Compound, Space group, System, Method, Remark, Result
4H-SiC, -, "vacancy–Ti defect pair (V_Si–Ti_Si), Si_h–Si_k site pair, M(q = -1) = 3 μ_B, M(q = -2) = 2 μ_B", r²SCAN, "the same atoms are lower as another defect; the spin is unsure; such barriers missed their lab check, and real ones can be far lower", "classical electron capture barrier at charge -1 from the configuration coordinate diagram 0.50 eV; nonradiative electron capture barrier in the Marcus approximation, charge state -1 before capture 0.31 eV; classical barrier to hole trapping by the defect in charge state -2, from configuration-coordinate curves 2.15 eV; nonradiative hole capture barrier in the Marcus approximation, charge state -2 before capture 2.03 eV"
monoclinic HfO2, No. 14, "Ti–F defect pair (Ti_Hf–F_O), 3-fold Hf-coordinated O site, mean distance 2.08 Å, total magnetic moment 1 μB for q = 0 and 2 μB for q = -1", DD-r2SCAN, "from an extrapolated curve; such barriers missed their lab check, and real ones can be far lower", classical electron capture barrier at charge 0 from the configuration coordinate diagram 0.03 eV
rutile SnO2, -, "S on the O site, spin magnetic moments of 0 and 1 μB in charge states +2 and +1, respectively, metastable in charge state +2", HISS, "one charge is never the lowest (negative U); a lower electronic state was found; one vibration describes it poorly; from an extrapolated curve; such barriers missed their lab check, and real ones can be far lower", "classical electron capture barrier at charge +2 from the configuration coordinate diagram 0.18 eV; nonradiative electron capture barrier in the Marcus approximation, charge state +2 before capture 0.05 eV; nonradiative hole capture barrier in the Marcus approximation, charge state +1 before capture 0.13 eV"
monoclinic InGaZnO4, No. 10, "vacancy–Si defect pair (V_In–Si_Ga), ordered-cation cell, In site, coordination number 6 (O), d_avg = 2.19 Å, M = 1 μB (q = -1), M = 0 μB (q = -2)", r²SCAN, "such barriers missed their lab check, and real ones can be far lower", classical electron capture barrier at charge -1 from the configuration coordinate diagram 0.43 eV